First-principles data

According to PBE+D3, Cs₂Pb₂Cl₃Br₃ [P4̄m2, tetragonal] (at 2 GPa) has a harmonic average of the effective mass of holes over crystal directions of 0.107 m₀.

At the PW91 level, a two-dimensional (2D) nanosheet of Bi₂Te₂S (uniaxial strain of +3.6% parallel to the shortest primitive vector) shows a harmonic average of the effective mass of holes over crystal directions of 0.255 m₀.

At the DFT (PBEsol) level, In₃ScN₄ [Pc, monoclinic] (remark: doubtful) shows a harmonic average of the effective mass of holes over crystal directions of 0.421 m₀.

According to DFT (r2SCAN), LaSc5Al2O12 [Cm] (remark: doubtful) has a harmonic average of the effective mass of holes over crystal directions of 2.353 m₀.

At the GLLB-SC level, HgZn₂S₂Se [Imm2, orthorhombic] shows a harmonic average of the effective mass of holes over crystal directions of 0.289 m₀.

According to mBJ, B3 aluminum antimonide (ε_biax = +1.5% in the (110) plane) has a harmonic average of the effective mass of holes over crystal directions of 0.215 m₀. Measurements on unstrained AlSb (F-43m) find a hole mass of 0.4 m_e (mean value).

According to DFT (PBE), Sc₂Ge₂O₅ [P3̄m1, trigonal] (remark: doubtful) has a harmonic average of the effective mass of holes over crystal directions of 1.877 m₀.

At the DFT (PBEsol) level, Bi₂ScAlO₆ [P4/mmm, tetragonal] (remark: doubtful) shows a harmonic average of the effective mass of holes over crystal directions of 1.504 m₀.